First-principles data

We ran GGA-PBEsol on a neutral O vacancy (site 2 of 6) in Hf3ZrO8 (Amm2) (24-atom cell, from the pure elements) and found that its defect formation enthalpy ΔHf is 6.31 eV. We ran GGA-PBE on GeSiN₂ (I4̄2d) (remark: doubtful) and found that its formation enthalpy is -0.18 eV/atom. We ran revPBE+D3 on SiGe₅N₈ (R3̄m) and found that its me* is 0.32 mₑ. When the (11-20) surface of TaWN2 (P3m1) (9.2 Å film) is calculated with LDA, the E_vac − EF is 4.09 eV. We ran GGA-PBE on Ga₃Al₂P₅(112̄0) surface (R3m) (7.8-Å-thick slab) and found that its ionization potential (IP) is 5.54 eV. We ran GGA-PBE on Hf₂N₂O(1 0 0) surface (C2/m) (17.8-Å-thick slab) and found that its ionization potential (IP) is 4.78 eV. When InSbSeTe₂ (R3m) is calculated with r²SCAN+D3(BJ), the formation enthalpy is -0.33 eV/atom. We ran rVV10 on a free-standing 2D crystal of Pb₅SnO₆ (Pm) (2L) and found that its mean nearest-neighbour distance is 2.301 Å, its height difference Δz between the highest and lowest atoms is 7.531 Å and its average spacing between adjacent layers is 5.083 Å. We ran LDA on NaAgRe2O8 (I-4) and found that its theoretical VBM–CBM gap is 2.15 eV. We ran GGA-PBEsol on a free-standing 2D crystal of TaWS₂Se₂ (Pm) (2L) and found that its density of states within about 0.2 eV of the Fermi energy is 0.492 states/eV per atom. We ran GGA-PBEsol on the (11-20) surface of NaLi5P2 (P3m1) (4.3 Å film) and found that its surface energy γ is 0.54 J/m². We ran PBE+D3(BJ) on a free-standing 2D crystal of Sn₂GeSe₆ (P3̄1m) (1 layer thick) and found that its hole eff. mass (directional harmonic avg.) is 0.330 mₑ.